{"compound": "α-MoTe2", "system": "ultrathin sheet, layer count 2", "method": "LDA (VWN)", "remark": "doubtful", "orientationally averaged effective hole mass (harmonic average) [m0]": 6.231}
{"compound": "orthorhombic In5P2Sb3(1 0 0) surface", "space_group": "Imm2", "system": "4.4 Å slab", "method": "LDA", "ionisation energy [eV]": 5.20}